r2SCAN on r2SCAN+rVV10 geometries gives a C atom (bonded to H, N and C; one of 2 alike) of intact adsorbed pyridine on aminated monoclinic HfO₂(001) slab with 3.8 NH₂ and 3.8 OH per nm², both in bridge sites (surface concentration Γ = 0.95 nm⁻²) (remark: the surface is metastable, as it has a lower form; less sure, as electrons probably drifted into a level that the hole pulls down) a net Bader charge of the core-ionized carbon atom, core-hole charge included of -0.71 e and a Bader electron gain ΔN of the adsorbate in response to core ionization (overestimates the transferred charge) of 0.18. r2SCAN on r2SCAN+rVV10 geometries predicts that a C atom (bonded to 3 H and C; one of 2 alike) of intact adsorbed AlMe2(OiPr) on bare MgO(100) (coverage 0.71 per nm²) has a ground-state q_Bader(C) of 0.03 e, a net Bader charge of the core-ionized carbon atom, core-hole charge included of -1.10 e and a Bader electron gain ΔN of the adsorbate in response to core ionization (overestimates the transferred charge) of 0.09. r2SCAN gives interstitial C (Cᵢ) diffusion in tungsten silicide [I4/mmm, tetragonal] (2D migration within the (001) plane, highest saddle point, C with 2 Si + 2 W neighbours, host Si relaxed off-site) a C Bader charge of -1.86 e and a volume of the C atom's Bader basin of 10.5 Å^3. r2SCAN on r2SCAN+rVV10 geometries gives a C atom (bonded to O, and to Ge of the surface) of intact adsorbed CO on Ge(100)-p(2×2) (clean, buckled dimers) (surface concentration Γ = 0.78 nm⁻²) a ground-state q_Bader(C) of 0.91 e. r2SCAN on r2SCAN+rVV10 geometries predicts that a C atom (bonded to H, N and C; one of 2 alike) of intact adsorbed pyridine on hydroxylated anatase TiO₂(001) at a terminal OH coverage of 4.7 nm⁻² (surface concentration Γ = 0.78 nm⁻²) (remark: the real surface's full reconstruction is left out) has a ground-state q_Bader(C) of 0.41 e, a net Bader charge of the core-ionized carbon atom, core-hole charge included of -0.71 e and a Bader electron gain ΔN of the adsorbate in response to core ionization (overestimates the transferred charge) of 0.13. r2SCAN on r2SCAN+rVV10 geometries gives a surface C atom (bonded to 2 H, and to N of the adsorbate; 0.9 Å above the adsorbate-free surface's top heavy atom) beside reacted atomic N (turned into CH3N (with CH3 from the slab, on Si)) on amorphous SiO2 with 4.1 Si-CH3 per nm² (coverage 0.69 per nm²) (remark: one small patch, and a learned potential made the glass; other products may be lower) a ground-state q_Bader(C) of 0.34 e, a net Bader charge of the core-ionized carbon atom, core-hole charge included of -0.57 e, a C local magnetic moment (spin part, ground state) of 0.41 μ_B and a local spin moment of C in the presence of the core hole of 0.34 μ_B. r2SCAN predicts that Ti on Si's site next to interstitial F in 4H-SiC [P63mc] (4H polytype, charge +1, on the Si site with 4 C at 1.88 to 1.89 Å) has a mean Bader charge on 3 C atoms at 2.1 Å from the defect centre of -2.46 e, a Q_C (Bader, single atom at r = 2.4 Å from the defect centre) of -1.49 e, a Q_C (Bader, single atom at r = 3.0 Å from the defect centre) of -2.57 e, a Q_Si (Bader, single atom at r = 3.1 Å from the defect centre) of 2.75 e, a mean Bader charge on 5 Si atoms at 3.2 Å from the defect centre of 2.72 e and a Q_Si (Bader, single atom at r = 3.3 Å from the defect centre) of 2.74 e. r2SCAN gives an extra C atom in amorphous TiN (in one cell, at the highest saddle of the easiest endless path, with nearby atoms N 1.44, Ti 2.00, Ti 2.08, Ti 2.24, Ti 2.26, Ti 2.35 Å away) (remark: a learned potential made the glass) a net Bader charge of the carbon atom of -0.82 e, an estimated partial volume per C atom of 12.3 Å^3 and a maximum host-atom displacement d_max (found for titanium) of 0.69 Å. r2SCAN on r2SCAN+rVV10 geometries predicts that a C atom (bonded to H and 2 C, and to W of the surface; C-C 1.50 to 1.52 Å, C-surface W 2.24 Å; one of 2 alike) of intact adsorbed RuCp2 on clean W(110) surface (surface concentration Γ = 0.88 nm⁻²) (remark: partly dissociated, with a bond stretched by over 18%) has a ground-state q_Bader(C) of -0.29 e, a net Bader charge of the core-ionized carbon atom, core-hole charge included of -1.15 e, a Bader electron gain ΔN of the adsorbate in response to core ionization (overestimates the transferred charge) of 0.89 and an initial-state ΔBE(C 1s) range across like atoms (max − min) of 0.05 eV. r2SCAN on r2SCAN+rVV10 geometries predicts that a C atom (in C8H22N2Si; bonded to N and 3 C; C-N 1.48 Å, C-C 1.53 Å) of reacted SiH2(NHtBu)2 (turned into C8H23N2Si (with H from the slab, on Ru)) on Ru(0001), with a full layer of H in fcc hollows (coverage 0.63 per nm²) (remark: other products may be lower; the hole is probably overscreened in this small cell; a charge-transfer final state, so the main line may lie higher) has a net Bader charge of the core-ionized carbon atom, core-hole charge included of -0.67 e and a Bader electron gain ΔN of the adsorbate in response to core ionization (overestimates the transferred charge) of 0.42. r2SCAN on r2SCAN+rVV10 geometries gives a C atom (in C4H12N2Si; bonded to 3 H and N; one of 3 alike) of the adsorbed product of the step N-SiH(NMe2)2* + H → N-SiH(NMe2)(NMeCH2)* + H2 (earlier: SiH(NMe2)3 binds at N-H and loses NMe2 as HNMe2) on NH₂/NH-terminated β-Si₃N₄(0001) with 6.0 NH₂ nm⁻² and 6.0 NH nm⁻² (surface concentration Γ = 0.67 nm⁻²) (remark: the product may have lower forms) a ground-state q_Bader(C) of 0.36 e, a net Bader charge of the core-ionized carbon atom, core-hole charge included of -0.74 e, a Bader electron gain ΔN of the adsorbate in response to core ionization (overestimates the transferred charge) of 0.09 and an initial-state ΔBE(C 1s) range across like atoms (max − min) of 0.24 eV. r2SCAN on r2SCAN+rVV10 geometries predicts that a C atom (in C8H24N4Ta; bonded to 3 H and N; one of 8 alike) of the adsorbed product of the step O-H* + Ta(NMe2)5 → O-Ta(NMe2)4* + HNMe2 on hydroxylated wurtzite ZnO(10-10), with 3.0 terminal OH, 3.0 bridging OH and 3.0 H2O per nm² (coverage 0.75 per nm²) (remark: the product may have lower forms) has a ground-state q_Bader(C) of 0.39 e, a net Bader charge of the core-ionized carbon atom, core-hole charge included of -0.75 e, a Bader electron gain ΔN of the adsorbate in response to core ionization (overestimates the transferred charge) of 0.10 and an initial-state ΔBE(C 1s) range across like atoms (max − min) of 0.33 eV.